Simulation summary

At the TASK level, Bi5Ga (No. 15) (at 6 GPa) shows a near-Fermi-level density of states (DOS, window half-width ≈ 0.4 eV) of 0.450 states/eV per atom.

At the GFN1-xTB (tight binding) level, Ge8SiC7 (P3m1) (at 0.5 GPa) shows an average volume per atom of 14 Å^3/atom.

At the PBEsol+DMFT level, Al4Ni2CoFeIr4Zr4 (No. 121) (biaxially strained by +3% in the (001) plane) shows a calculated energy gap of 0.0 eV.

According to PBEsol, manganese silicide (MnSi) (No. 221) has a near-Fermi-level density of states (DOS, window half-width ≈ 0.2 eV) of 0.945 states/eV per atom, an avg. Fermi velocity v_F of 4.108 10⁵ m/s, a G_VRH of 121.0 GPa, a Hill-averaged Young's modulus of 312.3 GPa, a second-order elastic constant C11 of 377.2 GPa and a second-order elastic constant C12 of 183.4 GPa.

At the RPA@r²SCAN level, SnCo2Mg (No. 123) (remark: doubtful: it includes the strain energy of another functional's geometry) shows a formation energy per atom of 0.0 eV per atom.

At the PBEsol level, GaNiPtRh (No. 216) ((110) biaxial strain, ε_∥ = +2.25%, ε_⊥ = 0) shows a M_orb for the most magnetic atomic species of 0.050 μB, an E_strained − E_unstrained of 19.40 meV/atom and a half-trace of the in-plane stress tensor (compression negative) of 10.13 GPa.

At the r2SCAN level, Al4CuMn3 (No. 47) (biaxially strained by -1.2% in the (001) plane) shows a near-Fermi-level density of states (DOS, window half-width ≈ 0.2 eV) of 0.530 states/eV per atom, a spin polarisation in the vicinity of the Fermi level of -38.51 % and a maximum local spin moment of 2.554 μB.

At the PET-OMat-S (machine-learned potential) level, ScRhGeAl4 (No. 123) shows a lowest zone-center optical phonon frequency (negative if imaginary) of 120.0 cm^-1.